First-principles data

Compound & Case & Functional & Remark & Result \\
\hline
amorphous In-Ga-Zn oxide (In:Ga:Zn = 3:2:1) & O atom (bonded to 3 In and 1 Zn; 2.48 Å from the defect) at an O vacancy (charge +2; the missing O was bonded to 1 In, 1 Ga and 2 Zn; nearest metals Ga at 2.3 Å, Zn at 2.3 Å, Zn at 2.5 Å, In at 2.6 Å and Zn at 3.1 Å) & LAK on r2SCAN geometries & such values missed their lab check; a learned potential made the glass & oxygen-17 quadrupolar coupling C_Q -1.83 MHz \\
In-Ga-O in the amorphous phase (In:Ga at. ratio 3:1) & O atom (bonded to 3 In; 3.05 Å from the defect) at an O vacancy (charge +2; the missing O was bonded to 2 In and 2 Ga; nearest metals Ga at 2.0 Å, Ga at 2.1 Å, In at 2.6 Å, In at 2.7 Å and In at 3.6 Å) & HSE06 on r2SCAN geometries & such values missed their lab check; a learned potential made the glass & oxygen-17 quadrupolar coupling C_Q 4.49 MHz \\
amorphous Ga-Zn oxide (Ga:Zn = 1:1) & O atom (bonded to 2 Ga and 1 Zn; 3.15 Å from the defect) at an O vacancy (charge 0; the missing O was bonded to 2 Ga and 1 Zn; nearest metals Ga at 1.5 Å, Ga at 1.7 Å, Zn at 2.5 Å, Ga at 3.5 Å and Ga at 3.8 Å) & LAK on r2SCAN geometries & such values missed their lab check; a learned potential made the glass & oxygen-17 quadrupolar coupling C_Q 5.93 MHz \\
amorphous indium gallium zinc oxide with an atomic ratio of In:Ga:Zn = 3:1:1 & O atom (bonded to 3 In and 1 Ga; 3.08 Å from the defect) at an O vacancy holding one H (charge -1; as H on metal; the missing O was bonded to 4 In; nearest metals In at 2.2 Å, In at 2.3 Å, In at 2.5 Å, In at 2.6 Å and Ga at 3.5 Å) & LAK on r2SCAN geometries & such values missed their lab check; a learned potential made the glass; it may ionize in a larger cell; metals trap two of the electrons, and in HSE06 such forms are almost never as stable as charge +1 & oxygen-17 quadrupolar coupling C_Q -1.64 MHz \\
amorphous indium gallium zinc oxide with an atomic ratio of In:Ga:Zn = 2:1:1 & O atom (bonded to 3 In and 1 Zn; 2.33 Å from the defect) at an O vacancy (charge +2; the missing O was bonded to 3 In and 1 Ga; nearest metals In at 2.2 Å, In at 2.3 Å, Ga at 2.4 Å, In at 2.5 Å and In at 3.3 Å) & LAK on r2SCAN geometries & such values missed their lab check; a learned potential made the glass & oxygen-17 quadrupolar coupling C_Q -2.92 MHz \\
amorphous Ga-Zn oxide (Ga:Zn = 5:1) & O atom (bonded to 2 Ga and 1 Zn; 1.92 Å from the defect) at interstitial H (charge +1; as a hydroxyl; nearest metals Ga at 2.4 Å, Ga at 2.4 Å, Ga at 2.8 Å, Zn at 2.9 Å and Ga at 3.0 Å) & r2SCAN meta-GGA & such values missed their lab check; a learned potential made the glass & oxygen-17 quadrupolar coupling C_Q 4.78 MHz; EFG asymmetry parameter η 0.57 \\
amorphous In-Ga-Zn oxide (In:Ga:Zn = 2:3:1) & O atom (bonded to 2 In and 1 Ga; 3.50 Å from the defect) at an O vacancy holding one H (charge -1; as H on metal; the missing O was bonded to 1 In and 2 Ga; nearest metals Ga at 1.7 Å, In at 1.8 Å, Ga at 2.1 Å, Ga at 3.0 Å and Ga at 3.5 Å) & LAK on r2SCAN geometries & such values missed their lab check; a learned potential made the glass; the structure isn't a minimum in HSE06; metals trap two of the electrons, and in HSE06 such forms are almost never as stable as charge +1; includes a lasting rearrangement of the glass & oxygen-17 quadrupolar coupling C_Q 3.73 MHz \\
In-Zn-O in the amorphous phase (In:Zn at. ratio 1:5) & O atom (bonded to 2 In and 2 Zn at 1.96 to 2.35 Å), non-defective cell, melt-quench realization 6 & HSE06 on r2SCAN geometries & such values missed their lab check; a learned potential made the glass & oxygen-17 quadrupolar coupling C_Q -2.63 MHz \\
In-Ga-O in the amorphous phase (In:Ga at. ratio 1:1) & O atom (bonded to 1 In and 2 Ga; 2.85 Å from the defect) at an O vacancy holding one H (charge +1; as H on metal; the missing O was bonded to 2 In and 2 Ga; nearest metals Ga at 2.1 Å, In at 2.2 Å, Ga at 2.4 Å, In at 2.9 Å and In at 3.4 Å) & HSE06 on r2SCAN geometries & such values missed their lab check; a learned potential made the glass; the structure isn't a minimum in HSE06 & oxygen-17 quadrupolar coupling C_Q 6.13 MHz \\
amorphous indium gallium zinc oxide with an atomic ratio of In:Ga:Zn = 10:1:1 & O atom (bonded to 3 In and 1 Ga; 2.79 Å from the defect) at an O vacancy with one H 2.6 Å away (charge -1; as H on metal; the missing O was bonded to 3 In; the metals nearest to the vacant site are In at 1.9 Å, In at 2.2 Å, In at 2.3 Å, In at 2.9 Å and Zn at 3.2 Å) & LAK on r2SCAN geometries & such values missed their lab check; a learned potential made the glass; it may ionize in a larger cell; metals trap two of the electrons, and in HSE06 such forms are almost never as stable as charge +1 & oxygen-17 quadrupolar coupling C_Q 2.33 MHz \\
amorphous Ga-Zn oxide (Ga:Zn = 1:5) & O atom (bonded to 4 Zn at 1.93 to 2.22 Å), defect-free, quenched sample 5 & HSE06 on r2SCAN geometries & such values missed their lab check; a learned potential made the glass & oxygen-17 quadrupolar coupling C_Q -2.64 MHz \\
In-Zn-O in the amorphous phase (In:Zn at. ratio 2:1) & O atom (bonded to 3 In; 2.44 Å from the defect) at an O vacancy holding one H (charge -1; as H on metal; the missing O was bonded to 2 In and 2 Zn; nearest metals Zn at 1.8 Å, In at 1.8 Å, Zn at 2.3 Å, In at 2.3 Å and Zn at 3.3 Å) & HSE06 on r2SCAN geometries & such values missed their lab check; a learned potential made the glass; the structure isn't a minimum in HSE06; it may ionize in a larger cell; metals trap two of the electrons, and in HSE06 such forms are almost never as stable as charge +1 & oxygen-17 quadrupolar coupling C_Q 4.36 MHz \\
amorphous InGaZnO4 (cooled at 3 K/ps) & O atom (bonded to 2 In and 2 Zn; to 1 In and 3 Zn without the defect; 2.34 Å from the defect) at an O vacancy (charge +2; the missing O was bonded to 2 In and 2 Zn; nearest metals Zn at 2.1 Å, In at 2.2 Å, In at 2.3 Å, Zn at 2.5 Å and Ga at 2.7 Å) & LAK on r2SCAN geometries & such values missed their lab check; a learned potential made the glass; includes a lasting rearrangement of the glass & oxygen-17 quadrupolar coupling C_Q 1.69 MHz \\
In-Zn-O in the amorphous phase (In:Zn at. ratio 1:2) & O atom (bonded to 2 In and 2 Zn; 2.71 Å from the defect) at an O vacancy with one H 4.2 Å away (charge -1; as H on metal; the missing O was bonded to 2 In and 2 Zn; the metals nearest to the vacant site are In at 1.6 Å, Zn at 2.0 Å, Zn at 2.5 Å, In at 3.1 Å and Zn at 3.3 Å) & HSE06 on r2SCAN geometries & such values missed their lab check; a learned potential made the glass; it may ionize in a larger cell; metals trap two of the electrons, and in HSE06 such forms are almost never as stable as charge +1 & oxygen-17 quadrupolar coupling C_Q -0.98 MHz \\
amorphous Ga-Zn oxide (Ga:Zn = 2:1) & O atom (bonded to 3 Zn at 1.86 to 1.90 Å), defect-free, quenched sample 3 & HSE06 on r2SCAN geometries & such values missed their lab check; a learned potential made the glass & oxygen-17 quadrupolar coupling C_Q 5.67 MHz \\
In-Ga-O in the amorphous phase (In:Ga at. ratio 2:1) & O atom (bonded to 3 In and 1 Ga at 1.92 to 2.30 Å), non-defective cell, melt-quench realization 7 & HSE06 on r2SCAN geometries & such values missed their lab check; a learned potential made the glass & oxygen-17 quadrupolar coupling C_Q 3.29 MHz \\
In-Zn-O in the amorphous phase (In:Zn at. ratio 5:1) & O atom (bonded to 3 In and 1 Zn at 2.15 to 2.20 Å), non-defective cell, melt-quench realization 4 & r2SCAN meta-GGA & such values missed their lab check; a learned potential made the glass & oxygen-17 quadrupolar coupling C_Q 2.80 MHz; EFG asymmetry parameter η 0.60 \\
amorphous indium gallium zinc oxide with an atomic ratio of In:Ga:Zn = 5:1:6 & O atom (bonded to 3 In and 1 Zn; 2.62 Å from the defect) at interstitial H (charge -1; as H on metal; nearest metals Zn at 1.6 Å, Zn at 1.9 Å, In at 2.0 Å, Zn at 2.2 Å and In at 3.4 Å) & r2SCAN meta-GGA & such values missed their lab check; a learned potential made the glass; usually not the lowest form at this charge & oxygen-17 quadrupolar coupling C_Q 3.09 MHz; EFG asymmetry parameter η 0.15 \\
Ga-Zn-O in the amorphous phase (Ga:Zn at. ratio 1:2) & O atom (bonded to 2 Ga and 2 Zn; 3.00 Å from the defect) at an O vacancy holding one H (charge +1; as H on metal; the missing O was bonded to 4 Zn; nearest metals Zn at 1.7 Å, Zn at 1.9 Å, Zn at 2.1 Å, Zn at 2.4 Å and Zn at 3.4 Å) & LAK on r2SCAN geometries & such values missed their lab check; a learned potential made the glass & oxygen-17 quadrupolar coupling C_Q -3.52 MHz \\
amorphous indium gallium zinc oxide with an atomic ratio of In:Ga:Zn = 5:1:3 & O atom (bonded to 2 In and 1 Zn; to 3 In and 1 Zn without the defect; 3.06 Å from the defect) at interstitial H (charge -1; as a hydroxyl; nearest metals In at 2.5 Å, In at 2.6 Å, In at 2.6 Å, Ga at 2.7 Å and Zn at 3.0 Å) & r2SCAN meta-GGA & such values missed their lab check; a learned potential made the glass; it may ionize in a larger cell; metals trap two of the electrons, and in HSE06 such forms are almost never as stable as charge +1; the sign means little, as η is near 1 & oxygen-17 quadrupolar coupling C_Q 2.47 MHz; EFG asymmetry parameter η 0.97 \\
amorphous indium gallium zinc oxide with an atomic ratio of In:Ga:Zn = 4:2:3 & O atom (neighbours Zn at 1.90 Å (which has 4 O), Zn at 1.95 Å (4 O), In at 2.20 Å (5 O), In at 2.32 Å (6 O); 2.52 Å from the defect) at an O vacancy with one H 3.4 Å away (charge -1; as H on metal; the missing O was bonded to 1 In, 1 Ga and 2 Zn; the metals nearest to the vacant site are In at 1.4 Å, In at 2.1 Å, In at 2.1 Å, Zn at 3.0 Å and Ga at 3.4 Å) & LAK on r2SCAN geometries & such values missed their lab check; a learned potential made the glass; metals trap two of the electrons, and in HSE06 such forms are almost never as stable as charge +1 & oxygen-17 quadrupolar coupling C_Q -1.69 MHz; EFG asymmetry parameter η 0.26 \\
amorphous indium gallium zinc oxide with an atomic ratio of In:Ga:Zn = 1:4:1 & O atom (bonded to 1 In and 2 Ga; 2.95 Å from the defect) at an O vacancy (charge +2; the missing O was bonded to 3 Ga; nearest metals Ga at 2.4 Å, Ga at 2.7 Å, Ga at 2.9 Å, Ga at 3.3 Å and Ga at 3.5 Å) & HSE06 on r2SCAN geometries & such values missed their lab check; a learned potential made the glass & oxygen-17 quadrupolar coupling C_Q 5.44 MHz \\
amorphous In-Ga-Zn oxide (In:Ga:Zn = 1:1:4) & O atom (bonded to 1 In, 1 Ga and 1 Zn; to 1 In, 1 Ga and 2 Zn without the defect; 3.95 Å from the defect) at an O vacancy holding one H (charge -1; as H on metal; the missing O was bonded to 2 Ga and 2 Zn; nearest metals Zn at 1.3 Å, Ga at 1.9 Å, Ga at 2.4 Å, Zn at 2.5 Å and Zn at 2.9 Å) & LAK on r2SCAN geometries & such values missed their lab check; a learned potential made the glass; metals trap two of the electrons, and in HSE06 such forms are almost never as stable as charge +1 & oxygen-17 quadrupolar coupling C_Q 5.37 MHz \\
amorphous indium gallium zinc oxide with an atomic ratio of In:Ga:Zn = 2:1:2 & O atom (bonded to 1 In and 2 Zn; 2.90 Å from the defect) at interstitial H (charge -1; as a hydroxyl; nearest metals In at 2.7 Å, Zn at 2.7 Å, Zn at 2.7 Å, Ga at 2.9 Å and Zn at 3.0 Å) & r2SCAN meta-GGA & such values missed their lab check; a learned potential made the glass; metals trap two of the electrons, and in HSE06 such forms are almost never as stable as charge +1; includes a lasting rearrangement of the glass & oxygen-17 quadrupolar coupling C_Q 5.74 MHz; EFG asymmetry parameter η 0.44 \\